DFT results

compound	space group	functional	result
trigonal Ra₄Ba₄PtHf₇O₂₄	P3̄m1	DFT-r2SCAN	formation energy -3.36 eV/atom
tetragonal BaLaFeO₄	I4mm	r2SCAN+U	calculated least direct gap 2.57 eV
CaMg4SnBi2	Amm2	DFT-HSE06	formation energy -0.45 eV/atom
cubic ScMgRuAu	F4̄3m	DFT-PBEsol	shear modulus 41 GPa; Young's modulus 112 GPa